Computed values

* barium hexafluorophosphate (P-42_1m): HSE06+D3 mean atomic volume 14.6 Å³/atom
* W2TeSe2S (P3m1): r2SCAN+rVV10 shear modulus of elasticity 38 GPa, Young's modulus (Y) 92 GPa
* Cs2TiS3 (Cmcm): r2SCAN+rVV10 magnetic moment 0.00 Bohr magnetons per atom
* CuAu3Be4 (R3), (11-23) surface: r²SCAN specific surface energy 1.41 J/m^2
* Ga2Fe2Ac3NdO12 (R32): HSE06 (remark: 4f moments left out) magnetic moment 0.00 Bohr magnetons per atom
* WBSe3 (P-3m1): rev-vdW-DF2 mass density 7.48 g/cc, E_compound − E_competing phases 12 meV per atom
* Bi6Rh2Ni (P2_1/c): r²SCAN bulk modulus B0 86 GPa
* (10-1)-oriented Al2Os3Ru3MgSi7 surface (P-1): r2SCAN+rVV10 (remark: about 0.9 eV more on a face of like energy) ionization energy (IE) calculated with a semilocal XC functional 3.46 eV, electron affinity (semilocal DFT) 3.07 eV